Computed values

1. monoclinic HfO2 (P21/c), Lu on Hf's site, charge +1, spin 1, about C1 symmetry, nucleus: Lu with 7 O at 2.15 to 2.35 Å, part of the defect, 2.35 Å from the atom with the most spin: PBEsol on HSE06 geometries (remark: a lower, rearranged state exists) Voronoi spin population of the atom 0.032 electrons
2. OH-terminated α-cristobalite SiO2(101) with 4.9 single Si-OH groups per nm², band of the skeletal bend at C bonded to three C and Ru (mixed with the C-C stretch of CH3 bonded to C; the highest in wavenumber of 4 such; one mode per cell) at the reacting site after the step O-H* + Ru(EtCp)(dmpd) → O-Ru(dmpd)* + EtCpH (dmpd = 2,4-dimethylpentadienyl), A_cell = 1.6 nm²: PBEsol (remark: such values missed their lab check in r2SCAN+rVV10; the product may have lower forms) wave number (harmonic) 851 cm-1